Calculated properties

wurtzite gallium mononitride (P63mc, no. 186), pair made of a N interstitial and a substitutional Al impurity at the Ga site (N(i)–Al(Ga)), charge +1, spin 1, about Cs symmetry, nucleus: Ga with 4 N at 1.90 to 1.96 Å, 1.96 Å from the atom with the most spin, mean of 2 alike by PBEsol on HSE06 geometries (remark: the isotropic part lacks core polarization) => A_iso(⁶⁹Ga) 52.9 MHz, b(⁶⁹Ga) (axial hf term, A∥ = a + 2b) 11.8 MHz
indium gallium zinc oxide (P2/m, no. 10), pair made of interstitial H and the Ga vacancy (H(i)–V(Ga)), Ga and Zn ordered in rows, charge -1, spin 1/2, about C1 symmetry, nucleus: Ga with 5 O at 1.89 to 2.15 Å, 3.86 Å from the atom with the most spin by HSE06 (remark: this charge is never the stable one; the isotropic part lacks core polarization) => A_iso(⁶⁹Ga) -12.8 MHz, b(⁶⁹Ga) (axial hf term, A∥ = a + 2b) 1.52 MHz
beta-gallium sesquioxide (C2/m, no. 12), interstitial N (N(i)), charge +2, spin 1/2, about C1 symmetry, nucleus: Ga with 6 O at 1.90 to 2.05 Å, 2.77 Å from the atom with the most spin by r²SCAN on HSE06 geometries (remark: the isotropic part lacks core polarization; in a test radical the isotropic part was over 25% off the all-electron value) => A_iso(⁶⁹Ga) 148 MHz, b(⁶⁹Ga) (axial hf term, A∥ = a + 2b) 7.72 MHz
zinc-blende GaAs (F-43m), Cl on As's site, charge +1, spin 1/2, about C3v symmetry, nucleus: Ga with 3 As at 2.45 to 2.46 Å, with the most spin by r²SCAN on HSE06 geometries (remark: this charge is never the stable one; the isotropic part lacks core polarization; in a test radical the isotropic part was over 25% off the all-electron value) => A_iso(⁶⁹Ga) 2155 MHz, b(⁶⁹Ga) (axial hf term, A∥ = a + 2b) 78.5 MHz
zinc-blende GaP (F-43m), vacancy of Ga next to a vacancy of P, charge -3, spin 1/2, about Cs symmetry, nucleus: Ga with 3 P at 2.42 to 2.53 Å and 1 Ga at 2.82 Å, 3.46 Å from the atom with the most spin, mean of 2 alike by PBEsol on HSE06 geometries (remark: the isotropic part lacks core polarization) => A_iso(⁶⁹Ga) 252 MHz, b(⁶⁹Ga) (axial hf term, A∥ = a + 2b) 7.80 MHz